Simulation summary

DyICl2 (Cmcm), window: 120 400
functional: HSE06+D3
strongest Raman line between 120 and 400 cm⁻¹ in HSE06: 144 cm⁻¹
scattering efficiency of the strongest Raman line between 120 and 400 cm⁻¹ in HSE06: 299.0 10⁻⁹ per cm and steradian
scattering efficiency of all the Raman lines between 120 and 400 cm⁻¹, longitudinal ones aside, in HSE06: 415.0 10⁻⁹ per cm and steradian
share of the strongest Raman line between 120 and 400 cm⁻¹ in the spectrum's area, in HSE06: 59 %
highest vibration at Γ, without the longitudinal shift, in HSE06: 277 cm⁻¹